SnGeSe3S (Pm) by PET-OMAD-S (machine-learned potential) (remark: doubtful: it includes the strain energy of another functional's geometry) -> formation energy -0.25 eV per atom
Mo3SeTe7W (P3m1, #156) by r2SCAN+rVV10 (remark: doubtful: it includes the strain energy of another functional's geometry) -> formation energy -0.28 eV per atom
Bi3SbTe6 (Cm, #8) by PBE+D3(BJ) -> formation energy -0.20 eV per atom
Ga2InO6Sc (R3, #146) by PBEsol -> formation energy -2.27 eV per atom
ZrBr (zirconium(I) bromide) (R-3m, #166), atomically thin sheet, 1L by PET-OMat-S (machine-learned potential) (remark: doubtful: it includes the strain energy of another functional's geometry) -> formation energy -1.13 eV per atom
SSeTa (P6_3mc, #186) by PBE+D3(BJ) -> formation energy -1.00 eV per atom
Ag3AsCa3P2 (P-62m, #189) by PBEsol -> formation energy -0.82 eV per atom
Ta3Zr3Sn2 (Pmm2) by PET-MAD-S 1.6 (machine-learned potential) -> formation energy -0.21 eV per atom
Al4Cd2OS7 (R3m, #160) by MACE-MPA-0 (machine-learned potential) -> formation energy -1.07 eV per atom
ordered Hf0.75Ti0.25O2 (C222, #21) by PBEsol -> formation energy -3.51 eV per atom
TiCoPtAl (Pmmm) by PET-OMat-S (machine-learned potential) (remark: doubtful: it relaxed to a cell whose proportions differ from the given one's by over 8%) -> formation energy -0.70 eV per atom
Cd3Mg5S5Se3 (Cm, #8) by PBE -> formation energy -1.08 eV per atom
BiSbTe3 (C2/m, #12), atomically thin sheet, 1L by PBE+D3(BJ) -> formation energy -0.08 eV per atom
ordered Sn0.5Si0.125Ge0.375 (Cm, #8) by PET-OMat-S (machine-learned potential) -> formation energy 0.08 eV per atom
AgAuK2O4 (P-1, #2) by WC (remark: doubtful: it includes the strain energy of another functional's geometry) -> formation energy -0.69 eV per atom
ordered Sn0.25Si0.625Ge0.125 (P3m1, #156) by PBE -> formation energy 0.14 eV per atom